Relaxed structures from a DFT study of B on Si's site at the perfect screw dislocation in SiC (F-43m)

They can include metastable forms and reference structures, such as a clean host or a free molecule. Learned potentials proposed many of the starting structures, and made any amorphous part.

The defect in the dipole's cell (BC288Si287, charge -1), relaxed in r2SCAN:
576
Lattice="16.3671 -15.1168 1.5399 15.8743 15.1168 -1.5401 0 0 12.3218" pbc="T T T"
Si 23.151 7.866 -0.739
C 10.637 7.193 -0.569
C 21.357 7.274 -0.575
Si 10.641 5.309 -0.517
Si 12.42 7.832 -0.465
Si 19.55 10.424 -0.456
C 14.235 4.707 -0.377
C 19.575 4.763 -0.423
Si 16.009 5.357 -0.37
C 15.999 7.244 -0.407
Si 17.778 7.891 -0.433
C 12.417 9.714 -0.441
C 17.77 9.779 -0.396
Si 14.19 10.365 -0.368
Si 14.264 2.821 -0.265
C 14.173 12.249 -0.258
C 17.828 2.227 -0.225
Si 15.933 12.909 -0.223
Si 17.888 0.341 -0.019
Si 31.348 0.304 0.013
C 15.879 14.794 -0.027
C 10.926 -0.393 0.054
Si 4.423 0.369 0.07
C 19.776 -2.805 0.308
Si 10.879 -2.282 0.301
C 4.374 2.249 0.299
Si 27.683 2.769 0.329
Si 21.558 -2.169 0.378
C 25.908 2.101 0.416
C 9.129 -2.992 0.527
Si 6.147 2.871 0.505
Si 9.095 -4.821 0.605
C 6.142 4.757 0.583
C 23.397 -5.351 0.656
Si 24.055 5.328 0.706
C 24.06 7.221 0.745
C 7.284 -5.364 0.846
Si 7.936 5.346 0.815
C 7.94 7.234 0.768
Si 25.189 -4.752 0.876
C 25.177 -2.863 0.907
C 22.258 4.753 0.941
Si 9.731 7.844 0.924
Si 20.462 7.905 0.997
C 20.459 9.797 1.04
Si 5.422 -2.138 1.147
C 8.273 -0.462 1.125
C 9.806 2.145 1.078
Si 22.248 2.878 1.05
C 11.551 4.685 1.069
Si 13.331 5.328 1.136
Si 18.682 5.383 1.124
C 13.321 7.213 1.094
C 18.677 7.271 1.092
Si 15.099 7.861 1.132
Si 11.511 10.35 1.082
C 3.651 -2.8 1.203
Si 26.958 -2.259 1.186
C 20.48 2.253 1.232
Si 11.577 2.797 1.182
C 16.906 4.737 1.182
C 15.089 9.746 1.165
Si 16.863 10.397 1.169
C 15.165 2.193 1.314
Si 16.931 2.849 1.294
C 16.837 12.282 1.281
C 26.899 -0.393 1.428
Si 9.95 0.266 1.466
Si 15.232 0.306 1.522
Si 28.661 0.265 1.533
Si 20.547 0.378 1.514
C 13.477 -0.352 1.564
C 5.32 -0.256 1.578
C 18.793 -0.288 1.56
Si 1.75 0.338 1.551
C 15.412 -12.925 1.75
Si 17.175 -12.268 1.773
C 17.094 -2.831 1.773
Si 13.523 -2.238 1.753
Si 18.868 -2.171 1.793
C 28.597 2.152 1.812
Si 3.473 2.876 1.842
C 17.153 -10.381 1.88
Si 13.569 -9.801 1.92
Si 18.928 -9.733 1.941
Si 15.344 -7.259 1.921
C 15.338 -5.371 1.885
Si 17.116 -4.718 1.884
C 11.757 -2.892 1.856
C 11.787 -10.45 1.985
C 13.564 -7.91 1.958
C 18.923 -7.847 1.967
C 20.7 -5.321 2.012
Si 11.764 -4.778 1.961
C 22.475 -2.809 2.017
Si 8.182 -2.251 2.013
Si 9.98 -7.296 2.126
Si 20.705 -7.206 2.062
C 9.984 -5.414 2.125
Si 22.488 -4.694 2.133
Si 6.999 0.445 2.108
C 7.053 2.31 2.098
Si 24.928 2.744 2.109
C 24.955 4.66 2.169
Si 23.154 7.869 2.339
Si 6.377 -4.699 2.449
Si 24.247 -2.187 2.382
C 8.857 4.701 2.429
C 26.096 -5.391 2.454
C 6.386 -2.795 2.541
C 24.227 -0.33 2.506
C 23.124 2.15 2.525
Si 8.859 2.808 2.496
Si 21.363 5.379 2.517
C 10.634 7.212 2.507
C 21.361 7.269 2.501
Si 10.643 5.322 2.561
Si 12.418 7.842 2.613
Si 17.777 7.888 2.647
C 12.41 9.726 2.637
Si 19.548 10.418 2.623
C 27.867 -2.889 2.724
B 22.98 0.514 2.701
C 14.231 4.702 2.703
C 19.578 4.76 2.656
Si 16.008 5.354 2.711
C 15.998 7.241 2.673
C 17.768 9.775 2.683
Si 14.185 10.37 2.711
Si 2.727 -2.177 2.808
Si 29.628 -2.238 2.836
C 12.482 2.159 2.786
Si 14.257 2.814 2.817
Si 19.593 2.875 2.773
C 14.163 12.255 2.82
C 17.828 2.225 2.854
Si 15.926 12.91 2.857
C 29.583 -0.355 3.034
Si 25.929 0.266 3.032
C 10.734 -0.377 3.138
C 2.631 -0.294 3.057
C 16.136 -0.322 3.086
C 21.54 -0.197 3.064
Si 12.538 0.278 3.052
Si 17.889 0.338 3.058
Si 31.333 0.303 3.083
Si 4.365 0.359 3.142
C 15.865 14.795 3.054
C 18.075 -12.892 3.291
Si 14.493 -12.307 3.324
C 14.424 -2.868 3.307
Si 16.19 -2.208 3.278
C 14.474 -10.416 3.434
Si 16.25 -9.764 3.429
C 18.021 -5.333 3.45
Si 14.44 -4.755 3.417
C 19.794 -2.781 3.392
Si 10.836 -2.255 3.38
C 4.372 2.251 3.38
Si 27.666 2.775 3.416
C 19.827 -10.356 3.489
C 16.245 -7.874 3.462
Si 12.663 -7.295 3.516
Si 18.026 -7.223 3.491
C 12.664 -5.407 3.486
Si 19.807 -4.678 3.51
Si 21.587 -2.104 3.452
C 25.891 2.134 3.526
Si 10.875 -9.833 3.574
Si 21.607 -9.721 3.628
C 10.881 -7.941 3.62
C 21.607 -7.84 3.635
C 9.047 -2.823 3.603
Si 6.136 2.926 3.595
C 23.398 -5.345 3.735
Si 9.065 -4.749 3.682
C 6.138 4.786 3.67
Si 23.399 -7.23 3.791
Si 24.052 5.32 3.784
C 7.941 7.241 3.848
C 24.06 7.218 3.821
C 7.279 -5.351 3.926
Si 25.192 -4.738 3.949
Si 7.94 5.354 3.896
C 25.191 -2.872 3.979
C 22.262 4.733 4.016
Si 9.729 7.854 4.007
Si 22.258 2.832 4.109
C 11.545 4.676 4.146
Si 20.459 7.9 4.074
C 20.453 9.788 4.119
Si 5.424 -2.159 4.224
C 9.787 2.117 4.18
Si 13.328 5.324 4.215
Si 18.684 5.38 4.204
C 13.319 7.212 4.17
C 18.676 7.267 4.171
Si 15.098 7.861 4.211
C 15.09 9.747 4.242
Si 11.506 10.359 4.164
Si 16.865 10.398 4.247
C 3.65 -2.811 4.28
Si 26.956 -2.245 4.259
C 20.48 2.248 4.319
Si 11.567 2.782 4.268
C 16.907 4.735 4.262
C 15.166 2.192 4.392
Si 16.933 2.847 4.373
C 16.84 12.286 4.357
C 26.937 -0.374 4.503
Si 20.563 0.369 4.548
C 13.476 -0.356 4.611
C 5.261 -0.292 4.634
C 18.791 -0.285 4.624
Si 1.746 0.338 4.639
Si 15.229 0.304 4.581
Si 28.67 0.273 4.606
Si 6.981 0.418 4.624
Si 9.904 0.241 4.724
C 15.405 -12.926 4.827
Si 13.518 -2.242 4.819
Si 17.17 -12.27 4.851
C 11.752 -2.898 4.912
C 17.093 -2.83 4.854
Si 18.868 -2.167 4.869
C 28.601 2.159 4.89
Si 3.471 2.875 4.924
C 17.152 -10.382 4.959
Si 13.566 -9.8 5.001
Si 18.928 -9.734 5.021
C 13.564 -7.909 5.04
C 18.924 -7.848 5.047
Si 15.344 -7.259 5.003
C 15.338 -5.371 4.967
Si 11.762 -4.783 5.029
Si 17.116 -4.717 4.965
C 11.786 -10.446 5.07
Si 20.708 -7.207 5.141
C 20.704 -5.321 5.093
C 22.496 -2.803 5.103
Si 9.978 -7.3 5.188
C 9.981 -5.415 5.173
Si 22.495 -4.688 5.212
C 7.043 2.241 5.156
Si 24.944 2.771 5.2
Si 8.176 -2.303 5.27
C 24.964 4.682 5.257
Si 23.153 7.864 5.418
C 26.091 -5.376 5.543
Si 6.367 -4.713 5.535
Si 24.293 -2.221 5.48
C 8.848 4.693 5.506
C 6.368 -2.824 5.642
C 8.266 -0.472 5.609
C 23.142 2.253 5.644
Si 8.839 2.8 5.573
Si 10.64 5.313 5.637
Si 21.362 5.385 5.585
C 10.636 7.198 5.58
C 21.36 7.269 5.575
C 24.422 -0.459 5.674
C 19.58 4.758 5.737
Si 12.418 7.837 5.69
Si 17.779 7.89 5.726
C 12.415 9.721 5.711
Si 19.551 10.423 5.702
C 27.858 -2.879 5.81
C 14.235 4.707 5.783
Si 16.011 5.356 5.791
C 16 7.244 5.753
C 17.77 9.779 5.763
Si 14.188 10.369 5.788
Si 2.732 -2.171 5.886
Si 29.622 -2.234 5.919
C 12.501 2.163 5.867
C 17.829 2.224 5.937
Si 14.266 2.821 5.896
Si 19.597 2.871 5.852
C 14.17 12.254 5.894
Si 15.932 12.91 5.932
C 29.569 -0.351 6.124
C 2.661 -0.287 6.139
C 21.363 -0.3 6.141
Si 26.006 0.242 6.116
Si 12.623 0.278 6.129
Si 17.88 0.337 6.126
C 15.875 14.796 6.123
C 10.927 -0.394 6.214
C 16.119 -0.321 6.164
Si 31.325 0.304 6.167
Si 4.422 0.368 6.229
Si 23.058 0.451 6.274
C 18.072 -12.892 6.371
Si 14.493 -12.304 6.403
C 14.413 -2.862 6.386
Si 16.182 -2.207 6.355
C 14.475 -10.415 6.513
Si 16.25 -9.764 6.508
C 16.244 -7.877 6.542
C 18.016 -5.342 6.53
Si 14.435 -4.75 6.497
C 19.772 -2.811 6.475
Si 10.88 -2.283 6.46
Si 21.55 -2.15 6.522
C 4.373 2.248 6.459
Si 27.678 2.781 6.495
C 19.826 -10.356 6.57
Si 12.662 -7.286 6.597
Si 18.024 -7.228 6.57
C 12.658 -5.397 6.567
Si 19.798 -4.694 6.59
C 25.907 2.131 6.607
Si 10.878 -9.815 6.655
Si 21.605 -9.716 6.718
C 10.878 -7.918 6.701
C 21.607 -7.836 6.72
C 9.129 -2.993 6.687
Si 6.146 2.869 6.665
C 6.141 4.754 6.743
C 23.401 -5.344 6.822
Si 9.095 -4.822 6.765
Si 23.4 -7.23 6.874
Si 24.062 5.344 6.865
C 7.941 7.227 6.928
C 24.064 7.234 6.906
C 7.284 -5.366 7.005
Si 7.936 5.341 6.975
Si 25.194 -4.745 7.061
C 25.189 -2.866 7.133
C 22.256 4.796 7.105
Si 9.738 7.824 7.083
C 9.806 2.144 7.238
Si 22.262 2.935 7.197
C 11.551 4.684 7.225
Si 20.463 7.904 7.154
C 20.46 9.797 7.198
Si 11.519 10.339 7.242
Si 5.423 -2.138 7.306
C 8.274 -0.463 7.286
Si 11.577 2.796 7.341
C 16.909 4.736 7.343
Si 13.33 5.328 7.294
Si 18.686 5.382 7.283
C 13.32 7.214 7.25
C 18.679 7.27 7.251
Si 15.098 7.861 7.291
C 15.089 9.748 7.322
Si 16.863 10.397 7.328
C 3.651 -2.8 7.361
Si 26.958 -2.253 7.363
C 20.498 2.25 7.403
C 16.837 12.284 7.438
C 15.167 2.193 7.476
Si 16.935 2.848 7.456
C 26.914 -0.374 7.643
Si 9.951 0.266 7.627
Si 20.494 0.354 7.639
C 13.479 -0.351 7.725
C 5.319 -0.257 7.737
C 18.752 -0.292 7.716
Si 1.748 0.338 7.706
Si 15.234 0.306 7.681
Si 28.673 0.275 7.711
C 15.405 -12.925 7.906
Si 17.17 -12.269 7.931
C 17.084 -2.834 7.933
Si 13.523 -2.237 7.913
Si 18.854 -2.176 7.948
C 17.152 -10.381 8.039
C 15.336 -5.371 8.045
Si 17.113 -4.72 8.043
C 11.758 -2.889 8.017
C 28.609 2.163 7.974
Si 3.473 2.875 8.001
C 11.793 -10.439 8.148
Si 13.572 -9.796 8.08
Si 18.928 -9.734 8.101
C 13.566 -7.906 8.118
C 18.925 -7.846 8.128
Si 15.345 -7.259 8.081
Si 11.765 -4.775 8.122
Si 20.708 -7.205 8.223
C 20.707 -5.316 8.175
C 22.506 -2.784 8.202
Si 8.183 -2.252 8.173
Si 9.984 -7.289 8.286
C 9.986 -5.408 8.286
Si 22.501 -4.688 8.297
Si 6.999 0.443 8.268
C 7.053 2.307 8.258
Si 24.985 2.819 8.279
C 24.982 4.708 8.336
Si 23.156 7.879 8.5
C 26.112 -5.426 8.617
Si 6.378 -4.698 8.608
C 8.857 4.695 8.589
C 6.387 -2.795 8.701
Si 24.313 -2.247 8.687
Si 23.071 0.501 8.686
C 23.185 2.365 8.722
Si 8.859 2.805 8.656
Si 10.645 5.313 8.722
Si 21.36 5.401 8.681
C 10.639 7.196 8.67
C 21.361 7.283 8.665
C 19.582 4.764 8.819
C 15.998 7.242 8.833
Si 12.42 7.834 8.774
Si 17.777 7.889 8.807
C 12.416 9.717 8.798
C 17.768 9.776 8.843
Si 19.548 10.418 8.784
C 27.886 -2.897 8.886
C 12.482 2.16 8.947
Si 19.602 2.878 8.933
C 14.231 4.703 8.863
Si 16.008 5.354 8.871
Si 14.189 10.367 8.872
Si 2.728 -2.177 8.966
Si 29.644 -2.238 8.996
C 17.835 2.227 9.02
Si 14.257 2.815 8.977
C 14.172 12.252 8.981
Si 15.933 12.911 9.018
C 29.615 -0.353 9.195
C 2.631 -0.293 9.214
C 21.421 -0.253 9.23
Si 12.54 0.279 9.213
Si 17.884 0.34 9.223
Si 31.354 0.306 9.241
C 15.879 14.796 9.215
C 10.736 -0.376 9.3
C 16.135 -0.321 9.254
Si 26.088 0.268 9.276
Si 4.365 0.359 9.3
C 18.075 -12.892 9.449
Si 16.188 -2.207 9.439
Si 14.501 -12.302 9.484
C 14.423 -2.865 9.469
Si 10.838 -2.253 9.541
C 4.371 2.249 9.54
C 14.479 -10.412 9.595
C 19.826 -10.358 9.649
Si 16.253 -9.762 9.589
C 16.245 -7.874 9.623
C 12.668 -5.4 9.647
C 18.016 -5.338 9.61
Si 14.441 -4.751 9.578
C 19.772 -2.799 9.552
Si 21.547 -2.134 9.608
C 24.399 -0.454 9.574
Si 27.705 2.794 9.578
Si 10.895 -9.805 9.734
Si 12.671 -7.285 9.677
Si 18.024 -7.226 9.651
Si 19.798 -4.69 9.669
C 25.938 2.147 9.686
Si 21.606 -9.726 9.788
C 10.891 -7.922 9.782
C 21.606 -7.846 9.796
Si 9.066 -4.745 9.843
C 9.048 -2.82 9.764
Si 6.135 2.923 9.755
C 6.137 4.783 9.831
C 23.405 -5.363 9.9
Si 24.058 5.343 9.945
Si 23.399 -7.245 9.952
C 7.942 7.23 10.011
C 24.062 7.232 9.985
C 7.28 -5.345 10.087
Si 25.219 -4.821 10.125
Si 7.94 5.346 10.057
C 25.253 -2.992 10.181
C 22.256 4.777 10.195
Si 9.738 7.826 10.177
Si 20.458 7.904 10.24
C 9.786 2.116 10.342
Si 22.274 2.899 10.278
C 11.545 4.673 10.311
C 13.32 7.209 10.334
C 18.675 7.27 10.332
C 20.453 9.791 10.283
Si 11.518 10.335 10.332
C 3.65 -2.811 10.441
Si 27.004 -2.285 10.434
Si 5.423 -2.159 10.385
Si 11.567 2.781 10.431
C 16.906 4.736 10.423
Si 13.328 5.322 10.377
Si 18.682 5.383 10.364
Si 15.098 7.86 10.373
C 15.091 9.746 10.405
Si 16.866 10.398 10.41
C 20.502 2.261 10.485
Si 16.932 2.849 10.535
C 16.842 12.285 10.521
C 15.166 2.193 10.553
C 27.051 -0.398 10.693
Si 15.231 0.306 10.747
Si 20.55 0.381 10.726
C 13.478 -0.354 10.775
C 5.26 -0.291 10.794
C 18.794 -0.284 10.806
Si 1.754 0.339 10.8
Si 28.746 0.273 10.784
Si 6.98 0.417 10.785
Si 9.904 0.241 10.885
C 15.415 -12.923 10.986
Si 17.177 -12.268 11.011
C 17.091 -2.829 11.016
Si 13.519 -2.24 10.982
Si 18.862 -2.171 11.033
C 17.154 -10.381 11.12
C 15.339 -5.368 11.128
Si 17.115 -4.717 11.126
C 11.754 -2.895 11.075
C 28.626 2.159 11.052
Si 3.473 2.876 11.086
C 11.801 -10.432 11.231
Si 13.578 -9.791 11.162
Si 18.929 -9.735 11.182
C 13.57 -7.902 11.201
C 18.923 -7.85 11.208
Si 15.347 -7.256 11.164
Si 11.764 -4.779 11.19
Si 9.983 -7.29 11.349
Si 20.705 -7.214 11.302
C 9.983 -5.409 11.335
C 20.699 -5.329 11.251
C 22.486 -2.822 11.261
C 24.404 -0.485 11.256
C 7.043 2.24 11.317
Si 24.977 2.795 11.341
Si 22.488 -4.711 11.37
Si 8.176 -2.302 11.431
C 24.969 4.689 11.412
Si 24.304 -2.317 11.595
C 26.107 -5.42 11.716
Si 6.367 -4.711 11.698
Si 8.839 2.799 11.735
C 8.848 4.691 11.669
C 6.368 -2.822 11.804
C 8.265 -0.472 11.77
C 23.176 2.242 11.781
Si 21.356 5.392 11.759
C 27.881 -2.904 11.981
Si 2.733 -2.171 12.048
C 12.5 2.163 12.029
Si 19.592 2.88 12.012
Si 29.639 -2.242 12.086
Si 26.037 0.226 12.192
Si 23.127 0.43 12.164
C 29.609 -0.358 12.296
C 2.662 -0.287 12.303
C 16.126 -0.319 12.332
C 21.442 -0.281 12.347
Si 12.621 0.278 12.291
C 18.076 -12.891 12.533
C 14.415 -2.861 12.549
Si 16.185 -2.205 12.52
Si 14.51 -12.299 12.566
C 14.482 -10.412 12.676
C 19.827 -10.356 12.732
Si 16.255 -9.762 12.671
C 16.246 -7.875 12.703
Si 18.025 -7.227 12.732
C 12.659 -5.396 12.728
C 18.016 -5.34 12.69
Si 14.437 -4.749 12.659
Si 19.797 -4.695 12.749
Si 10.886 -9.81 12.814
Si 12.665 -7.284 12.758
Si 21.605 -9.718 12.879
C 10.88 -7.916 12.862
C 21.605 -7.839 12.881
Si 23.399 -7.237 13.034
